Q: What does r2SCAN meta-GGA give for Rh2FeGa (P4/mmm)?
A: The magnitude of e²qQ/h at the Ga site is 8.90 MHz and the frequency of the uppermost Ga NQR line is 4.45 MHz.

Q: What does r2SCAN+rVV10 give for triclinic C11H12ClF3N2O2RuS (#2)?
A: The magnitude of e²qQ/h at the S site is 4.08 MHz, the frequency of the uppermost S NQR line is 2.20 MHz, the V_zz at the Cl nucleus is 17.8 ×10²¹ V/m², the Cl quadrupolar asymmetry parameter η_Q is 0.07, the magnitude of e²qQ/h at the Cl site is 35.2 MHz and the frequency of the uppermost Cl NQR line is 17.6 MHz.

Q: What does r2SCAN+rVV10 give for orthorhombic S1 Te1 Y1 (#71)?
A: The magnitude of e²qQ/h at the S site is 3.48 MHz and the frequency of the uppermost S NQR line is 1.90 MHz.

Q: What does r2SCAN meta-GGA give for monoclinic In1 N1 Ti3 (#12)?
A: The magnitude of e²qQ/h at the N site is 0.155 MHz and the frequency of the uppermost N NQR line is 0.141 MHz.

Task: estimate the r2SCAN meta-GGA result for monoclinic As2 Ca2 N1 Ru2 (#12).
Answer: magnitude of e²qQ/h at the Ru site 31.7 MHz, frequency of the uppermost Ru NQR line 9.14 MHz, V_zz at the As nucleus -6.48 ×10²¹ V/m², As quadrupolar asymmetry parameter η_Q 0.92, magnitude of e²qQ/h at the As site 48.7 MHz and frequency of the uppermost As NQR line 27.6 MHz

Q: What does r2SCAN meta-GGA give for orthorhombic Ca3 Cu2 Si4 Zn2 (#71)?
A: The magnitude of e²qQ/h at the Zn site is 27.0 MHz and the frequency of the uppermost Zn NQR line is 8.08 MHz.

Q: What does r2SCAN+rVV10 give for orthorhombic In1 Mn1 Sc1 Te3 (#63)?
A: The magnitude of e²qQ/h at the Sc site is 7.67 MHz, the frequency of the uppermost Sc NQR line is 1.63 MHz, the V_zz at the In nucleus is -1.49 ×10²¹ V/m², the In quadrupolar asymmetry parameter η_Q is 0.97, the magnitude of e²qQ/h at the In site is 27.9 MHz and the frequency of the uppermost In NQR line is 4.28 MHz.

Task: estimate the r2SCAN meta-GGA result for LaMnN3 (P-1).
Answer: magnitude of e²qQ/h at the Mn site 47.0 MHz and frequency of the uppermost Mn NQR line 13.8 MHz

Task: estimate the r2SCAN meta-GGA result for Li2Ta2O3F6 (P3121).
Answer: magnitude of e²qQ/h at the Ta site 327 MHz and frequency of the uppermost Ta NQR line 68.4 MHz

Q: What does r2SCAN meta-GGA give for trigonal Be1 H6 Ir1 K1 (#149)?
A: The magnitude of e²qQ/h at the Be site is 0.814 MHz, the frequency of the uppermost Be NQR line is 0.407 MHz, the V_zz at the H nucleus is 1.24 ×10²¹ V/m², the H quadrupolar asymmetry parameter η_Q is 0.41, the magnitude of e²qQ/h at the H site is 0.085 MHz and the frequency of the uppermost H NQR line is 0.073 MHz.

Q: What does r2SCAN meta-GGA give for orthorhombic Ga2 Ge1 Ru3 (#65)?
A: The magnitude of e²qQ/h at the Ge site is 11.7 MHz and the frequency of the uppermost Ge NQR line is 1.94 MHz.

Task: estimate the r2SCAN meta-GGA result for tetragonal B1 Ir4 Mg2 Sc2 (#139).
Answer: magnitude of e²qQ/h at the Mg site 0.468 MHz, frequency of the uppermost Mg NQR line 0.140 MHz, V_zz at the B nucleus 2.14 ×10²¹ V/m², B quadrupolar asymmetry parameter η_Q 0.00, magnitude of e²qQ/h at the B site 2.10 MHz and frequency of the uppermost B NQR line 1.05 MHz

Task: estimate the r2SCAN meta-GGA result for orthorhombic K2 Na1 Np1 O5 (#71).
Answer: magnitude of e²qQ/h at the Na site 2.03 MHz, frequency of the uppermost Na NQR line 1.02 MHz, V_zz at the Np nucleus -52.7 ×10²¹ V/m² and Np quadrupolar asymmetry parameter η_Q 0.09

Q: What does r2SCAN+rVV10 give for rhombohedral Ag3 As2 Cs2 K1 (#166)?
A: The magnitude of e²qQ/h at the K site is 1.36 MHz, the frequency of the uppermost K NQR line is 0.680 MHz, the V_zz at the Ag nucleus is -20.4 ×10²¹ V/m², the Ag quadrupolar asymmetry parameter η_Q is 0.22, the V_zz at the As nucleus is 2.95 ×10²¹ V/m² and the As quadrupolar asymmetry parameter η_Q is 0.00.

Q: What does r2SCAN meta-GGA give for orthorhombic Hf1 Ir1 Ti2 (#71)?
A: The magnitude of e²qQ/h at the Ti site is 15.8 MHz and the frequency of the uppermost Ti NQR line is 3.19 MHz.

Q: What does r2SCAN meta-GGA give for rhombohedral Mn4 Ta1 Zr1 (#160)?
A: The magnitude of e²qQ/h at the Ta site is 366 MHz and the frequency of the uppermost Ta NQR line is 78.4 MHz.